Calculated properties

1. Hf2As (space group Pnma): r²SCAN NN Hf–As separation 2.68 Å
2. BiRbFr2F6 (space group P2_1/c): r²SCAN NN Bi–F separation 2.27 Å, NN Rb–F separation 2.72 Å, NN Fr–F separation 3.10 Å
3. Rb4P2Se9 (space group C2/c): r²SCAN+rVV10 NN P–Se separation 2.16 Å, nearest-neighbour spacing d(Se–Se) 2.35 Å, NN Rb–Se separation 3.44 Å
4. Y7AsS5 (space group Cmcm): r²SCAN NN Y–S separation 2.69 Å, NN Y–As separation 2.87 Å
5. RbNi4P3O12 (space group Pnnm): r²SCAN+U NN P–O separation 1.50 Å, NN Ni–O separation 1.96 Å, NN Rb–O separation 2.79 Å
6. AuPt5Ca6 (space group Immm): r²SCAN NN Ca–Pt separation 2.99 Å, NN Ca–Au separation 3.05 Å
7. CrRh3Ir2 (space group P21/m): r²SCAN NN Cr–Ir separation 2.64 Å, NN Rh–Ir separation 2.64 Å, nearest-neighbour spacing d(Rh–Rh) 2.67 Å
8. Pt2Mg3Y (space group Pmc2_1): r²SCAN NN Mg–Pt separation 2.63 Å, NN Y–Pt separation 2.90 Å
9. Ag2Mn3Cl8 (space group R-3m): r²SCAN+U NN Mn–Cl separation 2.55 Å, NN Ag–Cl separation 2.75 Å
10. AlBi2Te2BrCl4 (space group C2/c): r²SCAN+rVV10 NN Al–Cl separation 2.14 Å, NN Bi–Te separation 2.97 Å, NN Bi–Br separation 3.21 Å
11. ordered Mg1.5Zn1.5Ga4 (space group Immm): r²SCAN nearest-neighbour spacing d(Ga–Ga) 2.53 Å, NN Zn–Ga separation 2.66 Å, nearest-neighbour spacing d(Zn–Zn) 2.67 Å, NN Mg–Ga separation 2.98 Å, NN Mg–Zn separation 2.98 Å
12. Zn5RhNi2Mg2 (space group P4/mbm): r²SCAN NN Ni–Zn separation 2.38 Å, NN Mg–Ni separation 2.51 Å, NN Rh–Zn separation 2.64 Å